Calculated properties

| compound | symmetry | functional | result |
|---|---|---|---|
| Rh2FeTi3 | P4/mmm | DFT-r2SCAN | mean atomic volume 14 A^3/atom |
| RuAsTe | P21/c | DFT-r2SCAN | calculated bandgap energy 1.1 eV |